First-principles data

Task: estimate the rMS-RPBEl result for Ta4Cr3C7 (R3) (spins up-up-down) (remark: doubtful: it includes the strain energy of another functional's geometry).
Answer: energy relative to the parallel start 45.09 meV per Cr atom

Task: estimate the AM05 result for orthorhombic RuCrSb2 (Pmc21) (++−− spin pattern) (remark: doubtful).
Answer: energy relative to the parallel start 75.26 meV per Cr atom

Task: estimate the WC result for orthorhombic CrIr5 (Cmmm) (120° spiral magnetic order) (remark: doubtful: it includes the strain energy of another functional's geometry).
Answer: energy relative to the parallel start 63.47 meV per Cr atom

Q: What does LDA give for orthorhombic PdCrO4 (Cmmm) (120° spiral magnetic order) (remark: doubtful: it includes the strain energy of another functional's geometry)?
A: The energy relative to the parallel start is 10.17 meV per Cr atom.